formula  space group  method  result
VSbO4  I4_1md  a test of r2SCAN+U's magnetic order (no splitting calculated)  mean altermagnetic spin-splitting energy calculated with the HSE06 hybrid functional 0.000 eV
AlLiSiO4  Pna2_1  HSE06  calculated energy gap 7.04 eV